Within r²SCAN, trigonal intermetallic Ta2NbFe8Al (space group P3m1, No. 156) is found to have a NN Fe–Fe separation of 2.37 Å, a distance between the nearest tantalum and iron atoms of 2.77 Å, a distance between the nearest iron and aluminum atoms of 2.78 Å and a distance between the nearest niobium and iron atoms of 2.80 Å.
monoclinic Pd(SO4)2 (space group C2/m, No. 12) was studied in r2SCAN+SOC, where its valence-band spin splitting equals 0.00 meV, its valence-band linear Rashba/Dresselhaus spin-splitting coefficient equals 0.00 eV Å, its conduction-band spin splitting equals 0.00 meV and its spin-splitting strength α in the conduction band equals 0.00 eV Å.
tetragonal MnGeOSe (space group P4/nmm, No. 129) was studied in r2SCAN+rVV10, where its magnetic moment equals 0.00 Bohr magnetons per atom.
Within r²SCAN, Ni8RuPt2 (space group P-1) is found to have a Bader volume averaged over Ni sites of 10.4 Å^3, a Bader volume averaged over Ru sites of 14.0 Å^3 and a Bader volume averaged over Pt sites of 16.5 Å^3.
Within HSE, tetragonal rubidium iridium oxide Rb4IrO4 (space group I4/m, No. 87) is found to have a calculated energy gap of 2.42 eV.
hexagonal Pd6GeSb2 (space group P-62m, No. 189) was studied in r²SCAN, where its C11 equals 195 GPa, its C12 equals 137 GPa, its C13 equals 131 GPa, its C33 equals 137 GPa and its C44 equals 30.0 GPa.
Within r2SCAN+rVV10, Rb2ZrAs2 (space group Ibam) is found to have a distance between the nearest zirconium and arsenic atoms of 2.61 Å and a distance between the nearest rubidium and arsenic atoms of 3.46 Å.
tetragonal intermetallic MoNi12Ga3 (space group P4/mmm, No. 123) was studied in r²SCAN, where its density of electronic states at εF equals 0.44 per eV per atom.
monoclinic stannous fluoroborate (space group C2/m, No. 12) was studied in r2SCAN+rVV10, where its Pugh ratio (K/G) equals 3.52, its vl equals 4.07 km s⁻¹, its transverse speed of sound equals 1.85 km s⁻¹, its vm equals 2.08 km s⁻¹, its characteristic Debye temperature Θ equals 274 K and its minimum phonon thermal conductivity equals 0.84 W m-1 K-1.
monoclinic Pd2As2O7 (space group C2/m, No. 12) was studied in r2SCAN shifted to the HSE06 gap, where its calculated absorption onset energy minus bandgap equals 0.29 eV, its E_onset (direct absorption, α = 10/μm) equals 3.14 eV, its α_dir(589 nm) equals 0.00 per μm and its η_max of an ideal 0.5 μm thick solar cell (direct transitions only) equals 5.7 %.
monoclinic barium sulfite (space group P2_1/m, No. 11) was studied in r2SCAN+SOC, where its valence-band spin splitting equals 0.00 meV, its valence-band linear Rashba/Dresselhaus spin-splitting coefficient equals 0.00 eV Å, its conduction-band spin splitting equals 0.00 meV and its spin-splitting strength α in the conduction band equals 0.00 eV Å.
monoclinic intermetallic Y2PdAg (space group P2_1/m, No. 11) was studied in r²SCAN, where its mean Bader charge on yttrium atoms equals 1.62 e, its mean Bader charge on palladium atoms equals -1.82 e and its mean Bader charge on silver atoms equals -1.43 e.
GeH2SI2 (space group Cmc21) was studied in HSE, where its calculated Eg^dir equals 2.11 eV, its calculated band gap with SOC equals 1.94 eV and its calculated smallest same-k valence-to-conduction gap with SOC equals 2.07 eV.
Within HSE, RaFe2Se4 (space group I4/m) is found to have a calculated Eg^dir of 2.22 eV and a calculated band gap with SOC of 1.84 eV.
Within r2SCAN+rVV10, monoclinic K3DyAs2S8 (space group C2/c, No. 15) is found to have a Vzz(As) of -4.02 ×10²¹ V/m², an electric field gradient asymmetry η at the arsenic nucleus of 0.11, a magnitude of the As quadrupole coupling constant of 30.2 MHz and a highest ν_NQR(As) of 15.1 MHz.
rhombohedral lanthanum palladium phosphide La2Pd6P (space group R-3m, No. 166) was studied in r²SCAN, where its calculated energy gap equals 0.00 eV.
Within r²SCAN, monoclinic silver rhodium titanium sulfide Ag2Rh2TiS6 (space group C2/m, No. 12) is found to have a Vzz(Ag) of 8.85 ×10²¹ V/m², an electric field gradient asymmetry η at the silver nucleus of 0.42, a Vzz(Rh) of -0.59 ×10²¹ V/m², an electric field gradient asymmetry η at the rhodium nucleus of 0.16, a Vzz(Ti) of -1.80 ×10²¹ V/m² and an electric field gradient asymmetry η at the titanium nucleus of 0.44.
monoclinic mercurous tungstate (space group C2/c, No. 15) was studied in r²SCAN, where its hole mass along an axis tilted 3° from [10−1] equals 0.44 m_e, its hole eff. mass (26° from ab-plane normal) equals 0.97 m_e and its hole effective mass along [010] equals 1.2 m_e.
LaCuSnS3 (space group P21/m) was studied in r2SCAN+SOC, where its valence-band spin splitting equals 0.00 meV, its valence-band linear Rashba/Dresselhaus spin-splitting coefficient equals 0.00 eV Å, its conduction-band spin splitting equals 0.00 meV and its spin-splitting strength α in the conduction band equals 0.00 eV Å.
EuPtAl2Ge (space group I4mm) was studied in r²SCAN, where its density of states at the Fermi energy including spin-orbit interaction equals 0.67 per eV per atom.
Within HSE, orthorhombic hafnium palladium silicide HfPdSi (space group Pnma, No. 62) is found to have a calculated energy gap of 0.00 eV.
Within r²SCAN, LaMg4Ag2 (space group Cmmm) is found to have a volume per atom of 23.6 A^3/atom.
Within r2SCAN+U, TlCr(SO4)2 (space group P-3) is found to have a magnitude of the Cr spin magnetic moment with spin-orbit coupling of 2.45 Bohr magnetons and a total spin magnetic moment with spin-orbit coupling of 3.00 μB per formula unit.
tetragonal strontium phosphide Sr11P10 (space group I4/mmm, No. 139) was studied in r2SCAN+rVV10, where its volume per atom equals 26.4 A^3/atom.
orthorhombic yttrium cobalt palladium germanide Y2CoPdGe4 (space group Amm2, No. 38) was studied in r²SCAN (remark: metallic, and in good metals electrons carry most of the heat), where its Pugh ratio (K/G) equals 2.78, its vl equals 4.81 km s⁻¹, its transverse speed of sound equals 2.37 km s⁻¹, its vm equals 2.66 km s⁻¹, its characteristic Debye temperature Θ equals 300 K and its minimum phonon thermal conductivity equals 0.76 W m-1 K-1.
Within HSE, trigonal cesium thallium cobalt fluoride Cs3TlCo2F8 (space group P-3m1, No. 164) is found to have a calculated energy gap of 5.09 eV.
Within r²SCAN, hexagonal intermetallic Ti3Ir2In3 (space group P-62m, No. 189) is found to have a Vzz(Ti) of 5.36 ×10²¹ V/m², an electric field gradient asymmetry η at the titanium nucleus of 0.36, a magnitude of the Ti quadrupole coupling constant of 32.0 MHz, a highest ν_NQR(Ti) of 6.77 MHz, a Vzz(In) of -8.14 ×10²¹ V/m² and an electric field gradient asymmetry η at the indium nucleus of 0.46.
Within r²SCAN, monoclinic gadolinium bismuth oxide GdBiO3 (space group Cm, No. 8) is found to have a Vzz(Gd) of 17.5 ×10²¹ V/m², an electric field gradient asymmetry η at the gadolinium nucleus of 0.53, a magnitude of the Gd quadrupole coupling constant of 537 MHz and a highest ν_NQR(Gd) of 281 MHz.
Within r²SCAN, Ti2Ir2PdCuAl2 (space group P-4m2) is found to have a ratio of absorption cross-section to particle volume for a small sphere suspended in water at wavelengths of 400 to 700 nm of 12 μm²/μm³ and a ratio of absorption cross-section to particle volume for a small sphere suspended in water at wavelengths of 700 to 1350 nm of 5.6 μm²/μm³.
Within r²SCAN, tetragonal intermetallic Hf2CoZn (space group P4/mmm, No. 123) is found to have a maximum sphere-projected spin moment of 1.55 Bohr magnetons.
tetragonal magnesium cadmium zinc oxide Mg30CdZnO32 (space group P4/mmm, No. 123) was studied in r²SCAN, where its conduction-band effective mass parallel to the ab plane equals 0.40 m_e and its effective mass of electrons along the crystallographic c axis equals 0.38 m_e.
Within r²SCAN, orthorhombic intermetallic AgAu5In2 (space group Pbam, No. 55) is found to have a ratio of absorption cross-section to particle volume for a small sphere suspended in water at wavelengths of 400 to 700 nm of 23 μm²/μm³ and a ratio of absorption cross-section to particle volume for a small sphere suspended in water at wavelengths of 700 to 1350 nm of 2.4 μm²/μm³.